First-principles data

RbAg2Au3 in P6/mmm was studied in r2SCAN, where its bulk elastic modulus equals 77 GPa.

monoclinic Rb4Sc15S21 in Cm, no. 8 was studied in r2SCAN, where its cell volume per atom equals 22 Å^3/atom.

Within r²SCAN+rVV10, trigonal MoBS3 in P-3m1, no. 164 is found to have a bulk elastic modulus of 58 GPa.

hexagonal Zr5Al3C (0001) in P6_3/mcm, no. 193 was studied in r2SCAN, where its WF equals 3.5 eV.

LaAc4Mg2AlSi2N10 in P21/m was studied in r²SCAN+rVV10, where its bulk elastic modulus equals 138 GPa.

cubic Gd3AlO in Pm-3m, no. 221 was studied in r2SCAN, where its bulk elastic modulus equals 85 GPa.

cubic Co2VSi in Fm-3m, no. 225 was studied in r2SCAN, where its ΔEf equals -0.5 eV atom⁻¹.

Within a learned potential, on a structure that the potential relaxed and DFT didn't, trigonal CaMnCrO4 in P3, no. 143 is found to have an equilibrium volume V0 from ML force field relaxation only (no DFT relaxation) of 10.41 Å^3/atom, a MLIP formation energy (MLIP-relaxed structure, no DFT relaxation) of -2.487 eV atom⁻¹ and a MLIP energy above competing phases (MLIP-relaxed structure, no DFT relaxation) of 94 meV per atom.